First-principles data

With DFT-r2SCAN, we obtain for hexagonal WC (space group P-6m2) (no spin) a bulk modulus of 405 GPa. As measured, WC (α-WC, P-6m2) has a bulk modulus of 443 GPa.
With r²SCAN+rVV10, we obtain for Li5Yb2Bi2As (space group I4mm) a bulk modulus of 39 GPa.
Calculations on EuCr2Os4Si2 (space group I4/mmm) with DFT-r2SCAN yield a bulk modulus of 188 GPa.
With DFT-r2SCAN, we obtain for NbMnCo2 (space group Fm-3m) a bulk modulus of 189 GPa.
Calculations on MnO2 (space group Pbcn) with DFT-r2SCAN yield a bulk modulus of 239 GPa. Experiment gives MnO2 (pyrolusite, P42/mnm) a bulk modulus of 260 GPa (isothermal).
With DFT-r2SCAN, we obtain for Tl3SbS3 (space group R3m) a bulk modulus of 18 GPa.
With r²SCAN+rVV10, we obtain for Tl2SiTeO6 (space group P-31c) a bulk modulus of 43 GPa.
With r²SCAN+rVV10, we obtain for CrAsO3 (space group P6_322) a bulk modulus of 49 GPa.
Calculations on TiBH (space group R-3m) with DFT-r2SCAN yield a bulk modulus of 206 GPa.
Calculations on RbEuO2 (space group R-3m) with DFT-r2SCAN yield a bulk modulus of 78 GPa.
With r²SCAN+rVV10, we obtain for CsBiHgTe3 (space group Cmcm) a bulk modulus of 22 GPa.
With DFT-r2SCAN, we obtain for KCoP (space group P4/nmm) a bulk modulus of 18 GPa.
With DFT-r2SCAN, we obtain for Pd6SnSb (space group Fm-3m) a bulk modulus of 162 GPa.
Calculations on ScUO4 (space group C2/c) with DFT-r2SCAN yield a bulk modulus of 153 GPa.
Calculations on VNi5Be2 (space group P4/mmm) with DFT-r2SCAN yield a bulk modulus of 213 GPa.
With r²SCAN+rVV10, we obtain for Zn2BeF6 (space group P-31m) a bulk modulus of 138 GPa.